Simulation summary

Within r2SCAN, Se_S (3-fold site) in thallium copper zirconium sulfide Tl₂Cu₂ZrS₄ [P-1] (1/12 substitution) is found to have an a-axis length of 3.797 Å, a b of 7.195 Å, a unit cell dimension c of 7.724 Å, an average distance from the impurity site to its closest neighbour of 2.430 Å and a ΔV/V (per-atom volumes) of 0.987 %.